DFT results

| Crystal | Space group | Theory | Wavelength at the reflectance minimum [nm] | R at the reflectance dip [%] |
|---|---|---|---|---|
| cubic Nb<sub>4</sub>Ru<sub>7</sub>Ge<sub>6</sub> | Im-3m, No. 229 | r2SCAN meta-GGA | 440 | 55 |
| orthorhombic ScRuPtAl | Pmmm, No. 47 | r2SCAN meta-GGA | 420 | 41 |